r2SCAN+rVV10 shifted to the HSE06 gap run on BaPd2Se4 (P21/m) finished: refractive index at 589 nm (at 39° from c) = 4.39, refractive index at 589 nm (along b) = 4.25, refractive index at 589 nm (at 19° from a) = 4.58
DFT-r2SCAN run on NiCo5Te8 (F-43m) finished: electrons per atom (filled shells, Te 5p) = 4.3, band centre from the Fermi level (filled shells, Te 5p) = -3.66 eV
DFT-r2SCAN run on TlCsSbF5 (Cmcm), 121Sb Mössbauer spectrum finished: isomer shift against InSb (Sb) = -4.27 mm/s, quadrupole coupling (Sb) = 14.04 mm/s, field gradient Vzz (Sb) = -32.0 ×10²¹ V/m², field gradient's asymmetry (Sb) = 0.12
r2SCAN+rVV10 run on TmSm2Na3Se6 (C2/m) finished: hole mass (along b) = 0.66 m_e, hole mass (along a) = 0.66 m_e, hole mass (normal to the ab plane) = 1.9 m_e